## Ni2ZnZr3 in Fd-3m
DFT-r2SCAN results
calculated band gap Eg: 0.0 eV

## K3BiS3 in P213
r2SCAN+rVV10 results
incompressibility: 19 GPa

## Sr32Te31 in Pm-3m, no spin
r2SCAN+rVV10 results
ρ: 4.75 g/cm^3
cohesive energy (E_coh): 4.22 eV/atom

## Ge20Si3 in Pm-3n
DFT-r2SCAN results
incompressibility: 65 GPa

## Bi2Sr9Te6 in P-31m
r2SCAN+rVV10 results
ρ: 4.76 g/cm^3
decomposition energy ΔEd (compound minus competing phases): 85 meV per atom
cohesive energy (E_coh): 3.89 eV/atom

## CaCu3O8Pt3 in R3
DFT-r2SCAN results
shear modulus of elasticity: 55 GPa
modulus of elasticity in tension: 149 GPa

## BiCs2S3Tl in Pnma
r2SCAN+rVV10 results
calculated minimum direct band gap: 2.42 eV

## (10-11)-oriented Al4BeNiO8 surface in R-3m
r2SCAN+U results
remark: may be polar
γ_surf: 2.1 J m-2